Simulation summary

We ran DFT (r2SCAN) on C bound to the Si vacancy in RhSi (space group Pnma, No. 62) (remark: not checked against measurements) and found that its log₁₀ cv for 50% C trapping at 100 °C (cv in vacancies per host atom) is -29.0, its log₁₀ cv for 50% C trapping at 400 °C (cv in vacancies per host atom) is -16.3 and its log₁₀ cv for 50% C trapping at 800 °C (cv in vacancies per host atom) is -10.5.

When C bound to the N vacancy in TaN (space group P-62m, No. 189) is calculated with RPBE on rescaled r2SCAN geometries (remark: not checked against measurements; the lowest interstitial has a host atom off its site, which may take a high barrier to reach; in the undisturbed crystal it would dissolve less, bind to vacancies much more strongly and perhaps move faster), the log₁₀ cv for 50% C trapping at 100 °C (cv in vacancies per host atom) is -53.9, the log₁₀ cv for 50% C trapping at 400 °C (cv in vacancies per host atom) is -29.6 and the log₁₀ cv for 50% C trapping at 800 °C (cv in vacancies per host atom) is -18.3.

When C bound to the Mo vacancy in Mo3Si (space group Pm-3n, No. 223) is calculated with DFT (r2SCAN) (remark: not checked against measurements), the log₁₀ cv for 50% C trapping at 100 °C (cv in vacancies per host atom) is -31.5, the log₁₀ cv for 50% C trapping at 400 °C (cv in vacancies per host atom) is -17.8 and the log₁₀ cv for 50% C trapping at 800 °C (cv in vacancies per host atom) is -11.5.